First-principles data

1. sinoite (Si$_{2}$N$_{2}$O), $\mathrm{Bi_{Si}}$, M$_{tot}$ = 0 μ_B at q = -1, M$_{tot}$ = 1 μ_B at q = -2: DFT-HSE06 (remark: it has rearranged away from the named sites; one charge is never the lowest (negative U); such values missed their lab check) emission width at 0 K (hole capture at charge -2) 0.50 eV
2. GaN, $\mathrm{N_{i}}$-$\mathrm{In_{Ga}}$ associate, M$_{tot}$ = 1 μ_B at q = +2, M$_{tot}$ = 2 μ_B at q = +1: DFT-HSE06 (remark: the pair isn't bound at some charges; such values missed their lab check) emission width at 0 K (electron capture at charge +2) 0.51 eV
3. wurtzite BeO (P63mc), B on Be's site, net spin 1 μB at charge 0 and 0 μB at charge -1: DFT-r2SCAN (remark: one charge is never the lowest (negative U); such values missed their lab check) emission width at 0 K (hole capture at charge -1) 1.12 eV
4. bixbyite In2O3 (Ia-3), Sn on In's site next to a vacancy of In, on the In site with 6 O neighbours at a mean 2.18 Å and the In site with 6 O neighbours at a mean 2.19 Å, net spin 1 μB at charge +1 and 0 μB at charge 0: HISS (remark: one charge is never the lowest (negative U); the host also self-traps holes; such values missed their lab check) emission width at 0 K (hole capture at charge 0) 0.55 eV